First-principles data

When an orthorhombic BaSiN2(010)/rhombohedral MgTiO3(01-12) heterostructure is calculated with r²SCAN+rVV10 with HSE06 band edges, the ΔEv (BaSiN2 relative to MgTiO3) is 3.78 eV and the ΔEc (BaSiN2 relative to MgTiO3) is 2.66 eV.

We ran r²SCAN+rVV10 with HSE06 band edges on a hexagonal WSe2(0001)/cubic CaO(100) heterostructure and found that its ΔEv (WSe2 relative to CaO) is 0.302 eV and its ΔEc (WSe2 relative to CaO) is -3.59 eV.